First-principles data

[r²SCAN+rVV10] Ge(001)-(2×1):H surface, apart from the reacting sites, reaction GeCl3* + H* → GeCl2* + HCl(g) (elimination from an adsorbed fragment; the group's Cl leaves with the other site's H) at neighbouring atoms of two dimers in one row (Ge-GeCl3 and Ge-H), 2.56 nm² surface cell (remark: the path's product lies well above the lowest): zero-point correction to ΔE_rxn, to the separated products = -0.08 eV